First-principles data

Formula & Symmetry & System & Functional & Remark & Result \\
\hline
MoP2 & Cmc21 & - & optB86b-vdW & - & D(E) averaged from about 0.2 eV below to about 0.2 eV above EF 0.174 states/eV per atom \\
PdNi2Cu2In & P3m1 & - & r²SCAN-L & - & D(E) averaged from about 0.2 eV below to about 0.2 eV above EF 0.594 states/eV per atom \\
Ta2Mn3Al & Cmmm & +2.4% biaxial strain in the (001) plane, other dimensions held & r2SCAN & - & D(E) averaged from about 0.2 eV below to about 0.2 eV above EF 0.662 states/eV per atom; DOS spin polarization near EF 29.93 %; highest spin moment of any atom 2.313 Bohr magnetons \\
PdPtFe6 & P-6m2 & - & PBEsol & doubtful: it relaxed to a cell whose proportions differ from the given one's by over 8% & D(E) averaged from about 0.2 eV below to about 0.2 eV above EF 1.610 states/eV per atom; DOS spin polarization near EF 59.53 %; highest spin moment of any atom 1.251 Bohr magnetons \\
Zr2InN & P63/mmc & -0.5% uniaxial strain along [0001] & r²SCAN+SOC & - & D(E) averaged from about 0.2 eV below to about 0.2 eV above EF 0.405 states/eV per atom; strain-induced change in total energy 0.205 meV/atom; uniaxial tensile stress (negative in compression) -0.870 GPa \\
Zr2Si & P63/mmc & - & r²SCAN+D3(BJ) & - & D(E) averaged from about 0.2 eV below to about 0.2 eV above EF 0.307 states/eV per atom; E − E(I4/mcm) 192.6 meV/atom \\
theta-Al2Cu & - & -1.2% biaxial strain in the (100) plane & PBEsol & - & D(E) averaged from about 0.2 eV below to about 0.2 eV above EF 0.330 states/eV per atom; strain-induced change in total energy 2.845 meV/atom; ⟨σ∥⟩ (tension positive) -2.762 GPa \\
PdAuAgSn2 & P3m1 & - & SCAN+rVV10 & - & D(E) averaged from about 0.2 eV below to about 0.2 eV above EF 0.293 states/eV per atom \\
MoAg2Co & Cmcm & on the lattice of MoIr2Co & r2SCAN & - & D(E) averaged from about 0.2 eV below to about 0.2 eV above EF 0.984 states/eV per atom \\
FeSnAl & I4mm & - & LDA & - & D(E) averaged from about 0.2 eV below to about 0.2 eV above EF 0.376 states/eV per atom; average electron speed at the Fermi level 3.594 10⁵ m/s; DOS spin polarization near EF 2.65 %; highest spin moment of any atom 1.039 Bohr magnetons; MAE per atom (> 0 for easy axis) 0.020 meV/atom; magnetocrystalline anisotropy energy density (positive for an easy axis) 0.217 MJ/m³ \\
CoPtAl2 & P21 & -0.75% uniaxial strain along [100] & PBEsol & - & D(E) averaged from about 0.2 eV below to about 0.2 eV above EF 0.661 states/eV per atom; DOS spin polarization near EF -18.16 %; highest spin moment of any atom 0.540 Bohr magnetons; strain-induced change in total energy 0.491 meV/atom; uniaxial tensile stress (negative in compression) -1.528 GPa \\
PdNi2Sn & P4/mmm & - & TASK & - & D(E) averaged from about 0.2 eV below to about 0.2 eV above EF 0.531 states/eV per atom; average electron speed at the Fermi level 1.849 10⁵ m/s \\
ordered Sn2.5Si0.5Pb2 & Cm & - & r2SCAN & - & D(E) averaged from about 0.2 eV below to about 0.2 eV above EF 0.132 states/eV per atom \\
Pd3S & Cmcm & +3% uniaxial strain along [100], other dimensions held & PBEsol & - & D(E) averaged from about 0.2 eV below to about 0.2 eV above EF 0.425 states/eV per atom; strain-induced change in total energy 10.16 meV/atom; uniaxial tensile stress (negative in compression) 6.727 GPa \\
Cu2MoCl6 & R-3 & -0.75% biaxial strain in the (0001) plane & r²SCAN+D3(BJ) & - & D(E) averaged from about 0.2 eV below to about 0.2 eV above EF 0.479 states/eV per atom; DOS spin polarization near EF 99.95 %; highest spin moment of any atom 2.031 Bohr magnetons; strain-induced change in total energy 0.757 meV/atom; ⟨σ∥⟩ (tension positive) -0.571 GPa \\
Cu2Al5 & R-3m & +1.6% biaxial strain in the (0001) plane & SCAN+rVV10 & - & D(E) averaged from about 0.2 eV below to about 0.2 eV above EF 0.345 states/eV per atom \\